{"formula": "C-for-Si substitution at the CSL interface of tetragonal MoSi2(110) and WC-type TaN(0001) (N-terminated)", "case": "substituting for Si on the interface plane, one solute atom per 0.71 nm², matched at 4:9 surface cells, rotated by 0.1°, TaN strained by 2.8% and 2.5%", "xc": "r2SCAN meta-GGA", "remark": "not checked against measurements; an idealized interface, with no sites tried inside the TaN", "impurity segregation energy with respect to a substitutional lattice site in bulk MoSi2 (negative if bound) [eV]": -1.85}
{"formula": "α-quartz GeO2", "sg": "P3_121, no. 152", "case": "In_i, in the lowest form on its migration path", "xc": "DFT (PBEsol)", "remark": "a rival form or path lies close; not checked against measurements", "relaxation volume in charge state +3 with the Fermi level at the valence band maximum [Å^3]": 7.5, "relaxation volume for q = +3, EF at the CBM [Å^3]": 22.5}
{"formula": "gas-phase abstraction Ru(cod)(CO)3 + NH2 → Ru(cyclo[CH2CH2CHCHCH2CHCHCH])(CO)3 + NH3", "case": "cod: 1,5-cyclooctadiene", "xc": "ωB97M-V//ωB97X-D3(BJ)", "remark": "this method missed its lab check on activation energies", "Δ‡H at 298 K (doublet PES, referenced to separated reactants) [kJ/mol]": 13.4}
{"formula": "H-terminated Si(100)-(2×1) (one H per dimer atom) after addition of 0.8 HF per nm²", "case": "recoil ejection of H from the surface, kick along the outward normal to the H atom, which has 1 H-Si bond to the surface and lies 0.01 Å below the highest atom, 1.18 nm² cell at 0 K, one trajectory after a recoil of 3.705 eV", "xc": "r2SCAN molecular dynamics", "outward z-displacement of H at time 2.13 fs [angstrom]": 0.53, "outward z-displacement of H at time 4.93 fs [angstrom]": 1.05, "outward z-displacement of H at time 9.13 fs [angstrom]": 1.56, "outward z-displacement of H at time 15.16 fs [angstrom]": 2.05}